Computed values

At the DFT-r2SCAN level, HfNbB4 [Immm] shows a mean Bader charge on hafnium atoms of 1.72 e, a mean Bader charge on niobium atoms of 1.37 e and a mean Bader charge on boron atoms of -0.77 e. According to r2SCAN+rVV10, orthorhombic Br5CaInRb2 [Cmc2_1, no. 36] has a mean Bader charge on rubidium atoms of 0.85 e, a mean Bader charge on calcium atoms of 1.56 e, a mean Bader charge on indium atoms of 0.69 e and a mean Bader charge on bromine atoms of -0.79 e. According to DFT-r2SCAN, orthorhombic BaCa4Rh2 [Ima2, no. 46] has a mean Bader charge on barium atoms of 0.83 e, a mean Bader charge on calcium atoms of 1.05 e and a mean Bader charge on rhodium atoms of -2.41 e. According to DFT-r2SCAN, tetragonal Au3FePd4 [P4/mmm, no. 123] has a mean Bader charge on iron atoms of 0.91 e, a mean Bader charge on palladium atoms of -0.08 e and a mean Bader charge on gold atoms of -0.19 e. At the r2SCAN+rVV10 level, ZrNI [R-3m] shows a mean Bader charge on zirconium atoms of 2.28 e, a mean Bader charge on nitrogen atoms of -1.70 e and a mean Bader charge on iodine atoms of -0.58 e. At the DFT-r2SCAN level, rhombohedral Cs2F12MgPd3 [R-3m, no. 166] shows a mean Bader charge on cesium atoms of 0.95 e, a mean Bader charge on magnesium atoms of 1.80 e, a mean Bader charge on palladium atoms of 1.53 e and a mean Bader charge on fluorine atoms of -0.69 e. According to DFT-r2SCAN, orthorhombic NiSiZr2 [Amm2, no. 38] has a mean Bader charge on zirconium atoms of 1.45 e, a mean Bader charge on nickel atoms of -1.44 e and a mean Bader charge on silicon atoms of -1.46 e. According to r2SCAN+rVV10, B2O3 [C2/m] has a mean Bader charge on boron atoms of 2.45 e and a mean Bader charge on oxygen atoms of -1.63 e. According to DFT-r2SCAN, triclinic Pd13Pt2 [P-1, no. 2] has a mean Bader charge on palladium atoms of 0.03 e and a mean Bader charge on platinum atoms of -0.19 e. According to DFT-r2SCAN, orthorhombic GaSiZr2 [Amm2, no. 38] has a mean Bader charge on zirconium atoms of 1.35 e, a mean Bader charge on gallium atoms of -1.19 e and a mean Bader charge on silicon atoms of -1.51 e. At the r2SCAN+U level, KZnPuBr6 [P-31c] shows a mean Bader charge on potassium atoms of 0.87 e, a mean Bader charge on zinc atoms of 1.11 e, a mean Bader charge on plutonium atoms of 1.96 e and a mean Bader charge on bromine atoms of -0.66 e. At the DFT-r2SCAN level, orthorhombic PtS3Y4 [Cmmm, no. 65] shows a mean Bader charge on yttrium atoms of 1.79 e, a mean Bader charge on platinum atoms of -2.27 e and a mean Bader charge on sulfur atoms of -1.62 e. According to DFT-r2SCAN, cubic Cr4ScTa [F-43m, no. 216] has a mean Bader charge on scandium atoms of 1.48 e, a mean Bader charge on tantalum atoms of 0.42 e and a mean Bader charge on chromium atoms of -0.47 e. According to DFT-r2SCAN, monoclinic OPSbSc3 [P2_1/m, no. 11] has a mean Bader charge on scandium atoms of 1.71 e, a mean Bader charge on antimony atoms of -1.79 e, a mean Bader charge on phosphorus atoms of -1.95 e and a mean Bader charge on oxygen atoms of -1.39 e. According to DFT-r2SCAN, AcZnSbO5 [C2/c] has a mean Bader charge on zinc atoms of 1.30 e, a mean Bader charge on actinium atoms of 2.36 e, a mean Bader charge on antimony atoms of 3.08 e and a mean Bader charge on oxygen atoms of -1.35 e. According to r2SCAN+U, Mn2Al4Si5O18 [Cccm] has a mean Bader charge on manganese atoms of 1.59 e, a mean Bader charge on aluminum atoms of 2.59 e, a mean Bader charge on silicon atoms of 3.35 e and a mean Bader charge on oxygen atoms of -1.68 e.